Computed values

Calculations on wurtzite BeS [P63mc] with r2SCAN yield an effective mass of holes in the a–b plane of 0.84 m_0 and a c-axis hole mass mh,c of 1.4 m_0. Calculations on perovskite CaIrO3 with HSE06 yield a computed minimum direct band gap of 0.39 eV. Calculations on SmRuSi [P4/nmm] with r2SCAN yield an unscreened Drude plasma energy of 3.33 eV, a smallest eigenvalue of the unscreened plasma frequency tensor of 3.16 eV, a lowest volume plasmon energy Ep of 16.35 eV, a solar absorptivity of the opaque material of 50 %, a T_vis of a 10 nm film of 28 % and a hyperbolic spectral bandwidth Δ(ħω) of 0.00 eV. Calculations on Mg2Au4Al3 [Cmce] with r2SCAN yield a hyperbolic spectral bandwidth Δ(ħω) of 0.00 eV and an average imaginary part of the interband relative permittivity (800–2500 nm) of 52. Calculations on Zr4Ru7As6 [Im-3m] with r2SCAN yield an abs. cross section per particle volume (small sphere in water, 400–700 nm) of 7.2 μm²/μm³ and an abs. cross section per particle volume (small sphere in water, 700–1350 nm) of 3.2 μm²/μm³. With r²SCAN+rVV10, we obtain for Hg(ClO3)(OH) [Pbcm] a shortest H–O distance of 0.99 Å, a shortest Cl–O distance of 1.49 Å and a shortest Hg–O distance of 2.06 Å. With r2SCAN, we obtain for MgCoRuSn [F-43m] a perceptual lightness L* of 80, a CIELAB a* of -5, a CIELAB b* of 13 and a C*ab of 14. Calculations on Mo2Ni3Si [P63/mmc] with r2SCAN yield a volume scaling exponent of the magnetic moment of 3.94 and an incompressibility K of 260 GPa. Calculations on CaSiO3 [P21/m] with r2SCAN yield an E above hull of 56 meV atom⁻¹, an atomization energy per atom of 6.28 eV/atom and a theoretical density of 2.94 g/cm^3. In the lab, CaSiO3 (phase not stated) shows a density of 2.915 g/cm³ (293 K). With r2SCAN, we obtain for Mn3Fe2RhAs3 [Amm2] a Mn 3d orbital occupancy per atom of 5.6, a normalized first moment of the occupied Mn 3d projected density of states about EF of -3.10 eV, a Fe 3d orbital occupancy per atom of 7.0, a normalized first moment of the occupied Fe 3d projected density of states about EF of -2.18 eV, a Rh 4d orbital occupancy per atom of 8.4 and a normalized first moment of the occupied Rh 4d projected density of states about EF of -3.22 eV. With r2SCAN, we obtain for Sr3Si4 [Immm] a rigidity modulus of 37.1 GPa, an elastic modulus of 90.1 GPa, a Poisson's ratio σ of 0.22, a theoretical density of 3.49 g/cm^3, an incompressibility K of 52.6 GPa and a universal anisotropy factor AU of 0.12. With r²SCAN+rVV10 shifted to the HSE06 gap, we obtain for C8H6Cl4CuN4 [P21/c] a n (λ = 589 nm, E nearly ⊥ bc) of 1.67, a n (λ = 589 nm, E at 5° to c) of 1.90 and a refractive index nb at 589 nm of 1.99.